Calculated properties

PBEsol run on AlCu5Ni2Pt2 in C2, monoclinic, Au_{Cu} (next to 2 Al, 6 Cu, 2 Ni and 2 Pt), 1 in 15 finished: density of states within about 0.4 eV of the Fermi level = 0.558 states/eV per atom
MGGAC run on Cd6SSe5 in Cmmm, neutral Cd vacancy (site 4 of 4), 24-atom cell finished: density of states within about 0.4 eV of the Fermi level = 0.519 states/eV per atom
HSE06 run on AgAu5Sb in P4/mmm, tetragonal, Cd_{Sb}, 1 in 4 finished: density of states within about 0.4 eV of the Fermi level = 0.291 states/eV per atom
LDA run on ScZrFeSiGe in Cm finished: density of states within about 0.4 eV of the Fermi level = 0.724 states/eV per atom
r2SCAN run on AlB2-type B2Mg in P6/mmm, hexagonal, Zn_{Mg}, 1 in 24 finished: density of states within about 0.4 eV of the Fermi level = 0.204 states/eV per atom
PBEsol run on delta-AuSn in P63/mmc, Ga substituting for Au, 25% Ga finished: density of states within about 0.4 eV of the Fermi level = 0.386 states/eV per atom
PBEsol run on Fe3Ir in P4/mmm, tetragonal finished: density of states within about 0.4 eV of the Fermi level = 0.842 states/eV per atom, spin polarisation near the Fermi level = -4.47 %, largest spin moment on one atom = 2.716 μB
LDA run on Hf2Nb2S10Zr in P3m1, trigonal finished: density of states within about 0.4 eV of the Fermi level = 0.327 states/eV per atom
PBEsol run on Au2PdZn5 in C2/m, monoclinic, In_{Pd}, 1 in 4 finished: density of states within about 0.4 eV of the Fermi level = 0.235 states/eV per atom
HSE06 run on Co3RhPt2Al8 in Cm finished: density of states within about 0.4 eV of the Fermi level = 0.280 states/eV per atom, energy of mixing from Co2PtAl4 and Rh2PtAl4 in the R-3m structure = 4.994 meV/atom
LDA (VWN) run on NiSi3Zr3 in C2/m, monoclinic finished: density of states within about 0.4 eV of the Fermi level = 0.502 states/eV per atom
HSEsol run on LaSc2Zn in P4/mmm, tetragonal finished: density of states within about 0.4 eV of the Fermi level = 0.858 states/eV per atom
HISS+SOC run on NbV2 in Fd-3m, neutral Nb vacancy, 24-atom cell (remark: doubtful: the average over energy may be far from the value at the Fermi level itself, and can even change the other way) finished: density of states within about 0.4 eV of the Fermi level = 0.775 states/eV per atom
PBEsol run on Co8InMn4Zn3 in Pm-3m, cubic finished: density of states within about 0.4 eV of the Fermi level = 1.113 states/eV per atom, spin polarisation near the Fermi level = 39.83 %, largest spin moment on one atom = 2.625 μB, magnetocrystalline anisotropy (positive for an easy axis) = 0.000 meV/atom, magnetocrystalline anisotropy per volume (positive for an easy axis) = 0.000 MJ/m³, orbital moment of the most magnetic element = 0.018 μB
r2SCAN run on cubic BaMoO3, K_{Ba}, 1 in 8 (remark: doubtful) finished: density of states within about 0.4 eV of the Fermi level = 0.364 states/eV per atom
r2SCAN+SOC run on InSe3Y4 in I4/mmm, tetragonal, S_{Se} (site 2 of 2), 1 in 15 finished: density of states within about 0.4 eV of the Fermi level = 0.298 states/eV per atom
OFR2 run on Cs2F5NaNbO in I4mm, tetragonal, neutral Na_{i}, 30-atom cell (remark: doubtful: the average over energy may be far from the value at the Fermi level itself, and can even change the other way) finished: density of states within about 0.4 eV of the Fermi level = 0.269 states/eV per atom
PBEsol run on CN2NbTa2 in Cm, monoclinic, W_{Ta} (site 2 of 4), 1 in 12 finished: density of states within about 0.4 eV of the Fermi level = 0.377 states/eV per atom
WC run on Au3CuLa2 in Pmm2, orthorhombic, Pt_{Au} (next to 3 Au), 1 in 12 finished: density of states within about 0.4 eV of the Fermi level = 0.689 states/eV per atom
HISS run on GeNi6Pt in P-6m2, hexagonal, neutral N_{i}, 24-atom cell finished: density of states within about 0.4 eV of the Fermi level = 0.238 states/eV per atom, spin polarisation near the Fermi level = -7.67 %, net spin moment of the cell = 11.33 μB, largest spin moment on one atom = 0.947 μB
r2SCAN run on Hf2RhAl3 in R-3m, neutral Rh-on-Hf antisite, 24-atom cell finished: density of states within about 0.4 eV of the Fermi level = 0.596 states/eV per atom
PBEsol run on Al4CoNi5Ta2 in I4/mmm, tetragonal finished: density of states within about 0.4 eV of the Fermi level = 0.688 states/eV per atom, shear modulus (Hill average) = 78.58 GPa, Young's modulus (Hill average) = 207.8 GPa, highest zone-centre vibration of the computed cell = 385.7 cm⁻¹, energy of mixing from TaCo3Al2 and TaNi3Al2 in the P4/mmm structure = 7.715 meV/atom, Poisson's ratio (Hill average) = 0.323
PBEsol run on Zr3Pd4Ge2Si2 in C2/m, neutral Zr vacancy (6-fold site), 33-atom cell finished: density of states within about 0.4 eV of the Fermi level = 0.381 states/eV per atom
PBEsol+D3(BJ) run on ordered In1.5Ga1.5S4 in Imm2, orthorhombic, neutral V_{In} (6-fold site), 28-atom cell finished: density of states within about 0.4 eV of the Fermi level = 0.117 states/eV per atom